BiSbO3 (space group P41, no. 76) by DD-RSH-CAM with spin-orbit coupling -> calculated energy by which the lowest direct gap exceeds the band gap with the DD-RSH-CAM functional 0.18 eV
CsZnVO4·H2O (space group P1, no. 1) by DD-RSH-CAM with spin-orbit coupling -> calculated energy by which the lowest direct gap exceeds the band gap with the DD-RSH-CAM functional 0.06 eV
CaScO(BO3) (space group Pnma, no. 62) by DD-RSH-CAM -> calculated energy by which the lowest direct gap exceeds the band gap with the DD-RSH-CAM functional 0.00 eV
HfGe4S6 (space group R3c, no. 161) by DD-RSH-CAM with spin-orbit coupling -> calculated energy by which the lowest direct gap exceeds the band gap with the DD-RSH-CAM functional 0.35 eV
carborundum (space group Pbca, no. 61) by DD-RSH-CAM -> calculated energy by which the lowest direct gap exceeds the band gap with the DD-RSH-CAM functional 0.40 eV
MgInAlS4 (space group I-4, no. 82) by DD-RSH-CAM with spin-orbit coupling -> calculated energy by which the lowest direct gap exceeds the band gap with the DD-RSH-CAM functional 0.12 eV
Be7SiN6 (space group C222, no. 21) by DD-RSH-CAM -> calculated energy by which the lowest direct gap exceeds the band gap with the DD-RSH-CAM functional 0.00 eV
ScWN3 (space group R3c) by DD-RSH-CAM with spin-orbit coupling -> calculated energy by which the lowest direct gap exceeds the band gap with the DD-RSH-CAM functional 0.03 eV
B2AsP (space group I-42d, no. 122) by DD-RSH-CAM with spin-orbit coupling -> calculated energy by which the lowest direct gap exceeds the band gap with the DD-RSH-CAM functional 0.19 eV
baddeleyite-type niobium(V) oxynitride (space group P21/c, no. 14) by DD-RSH-CAM with spin-orbit coupling -> calculated energy by which the lowest direct gap exceeds the band gap with the DD-RSH-CAM functional 0.14 eV
MgBe4TeSe4 (space group I-4, no. 82) by DD-RSH-CAM with spin-orbit coupling -> calculated energy by which the lowest direct gap exceeds the band gap with the DD-RSH-CAM functional 0.43 eV
CaPb4Te5 (space group I4/m, no. 87) by DD-RSH-CAM with spin-orbit coupling -> calculated energy by which the lowest direct gap exceeds the band gap with the DD-RSH-CAM functional 0.06 eV